In experiments on unstrained Ag3AsS3 (R3c), the band gap is 2.0 eV (approximate). When proustite Ag3AsS3 (biaxial ε_∥ = -2.4%, (0001) plane) is calculated with HSE06@PBE, the computed energy gap is 1.76 eV. We ran PET-MAD-S 1.6 (machine-learned potential) on MgAgN in Pnma (+0.8% strain applied along the [100] axis) and found that its volume is 13.3 A^3/atom. When LaN3O6 in R3m (-3.6% biaxial strain in the (0001) plane, other dimensions held) is calculated with B3LYP, the computed energy gap is 4.44 eV. When InSbCl3I3 in P3 (in the unit cell of BiSbCl3I3) is calculated with PBEsol+D3(BJ), the computed minimum direct energy gap is 2.083 eV. When ScCo4Al8 in I4/mmm (biaxial ε_∥ = +0.8%, (110) plane) is calculated with PET-OMat-S (machine-learned potential), the volume is 14.1 A^3/atom. When ordered ZnS0.5Te0.5 in R3m (+1.6% equibiaxial strain in (0001), other strain components zero) is calculated with PET-OMAD-S (machine-learned potential), the lowest ω_opt(Γ) (< 0 if imaginary) is 51.70 cm⁻¹. When HfTi2N3 in P-3m1 (biaxial ε_∥ = -0.8%, (11-20) plane) is calculated with MACE-MPA-0 (machine-learned potential), the total energy per atom referenced to zero strain is 2.070 meV/atom and the ⟨σ_∥⟩ (tension positive) is -4.073 GPa. When NbMn2Al in Fm-3m (biaxial ε_∥ = +0.5%, (001) plane) is calculated with DFT-PBE, the volume is 13.6 A^3/atom. When RbSn2AsBr2 in P-6m2 is calculated with DFT-HSE06 (remark: doubtful: the step to a band edge, which was taken from another method's bands, may not hold here), the computed energy gap is 0.00 eV. When a sheet of NiPtO4 (+4% biaxial strain in its plane) is calculated with DFT-PBE, the CBM depth below vacuum is 6.78 eV. We ran optB88-vdW on Lu in P63/mmc (+1% biaxial strain in the (0001) plane) and found that its average DOS within approximately ±0.2 eV of the Fermi level is 1.610 states/eV per atom, its ⟨v_F⟩ is 3.295 10⁵ m/s, its total energy per atom referenced to zero strain is 2.001 meV/atom and its ⟨σ_∥⟩ (tension positive) is 1.129 GPa. We ran DFT-PBEsol on TiW3Al2C2 in P-3m1 (P-3m1 site ordering, fraction of unlike pairs = 17%) and found that its enthalpy of formation is -0.28 eV atom⁻¹. When tetragonal BaTiO3 in P4mm (-1% strain applied along the [100] axis) is calculated with SevenNet-l3i5 (machine-learned potential), the total energy per atom referenced to zero strain is 0.751 meV/atom and the σ_uniaxial (tensile > 0) is -1.767 GPa. When PdRuCo8 in P2/m is calculated with DFT-r2SCAN, the computed energy gap is 0.00 eV. When ZrHf2S4Se2 in P3m1 (+1% biaxial strain in the (0001) plane) is calculated with PET-MAD-S 1.6+D3(BJ) (machine-learned potential), the volume is 23.7 A^3/atom. When EuFe6Co6B6 in R-3m is calculated with PBE+U, the enthalpy of formation is -0.23 eV atom⁻¹. When a sheet of SnO2 (+1% uniaxial strain in its plane, at right angles to a shortest lattice vector) is calculated with vdW-DF2 (remark: doubtful), the hole effective mass (harmonic mean over directions) is 4.195 m0. We ran SevenNet-l3i5 (machine-learned potential) on CuGaSiO4 in Cc (biaxial ε_∥ = -1%, (001) plane) (remark: doubtful: it relaxed to a cell whose proportions differ from the given one's by over 8%) and found that its volume is 11.6 A^3/atom. We ran SevenNet-l3i5 (machine-learned potential) on ordered In0.5Al0.5P0.5As0.5 in R3m (biaxial ε_∥ = -1.5%, (0001) plane) (remark: without LO-TO splitting) and found that its ω_max(Γ) is 376 cm⁻¹. We ran HSEsol on Au6CdZrSe6 in R3 (at 4 GPa) and found that its computed minimum direct energy gap is 0.725 eV. We ran DFT (LDA) on SnMoO5 in P2_1/m (biaxial ε_∥ = -0.8%, (001) plane) (remark: doubtful: the k-points may have missed a band edge, or a crossing of bands) and found that its electron effective mass is 2.62 m0. When VSe2 in P-3m1 is calculated with PBE+D3(BJ) (remark: not the ground state; doubtful), the direction-averaged Drude plasma frequency is 3.438 eV, the unscreened plasma frequency along c is 2.091 eV and the product of resistivity and electron mean free path along the c direction is 38.42 10⁻¹⁶ Ω m². When Hf3Zr2N5 in R-3m is calculated with DFT-PBEsol, the unit-cell parameter a is 3.192 Å, the cell parameter along the c axis is 39.18 Å, the ρ is 11.36 g/cc, the average nearest-neighbor distance is 2.241 Å, the shortest bond length from Zr to its first coordination sphere is 2.289 Å and the distance from zirconium to the furthest atom in its first coordination sphere is 2.296 Å. When GaAl2BP4 in Pmm2 is calculated with DFT-HSE06, the computed minimum direct energy gap is 1.546 eV.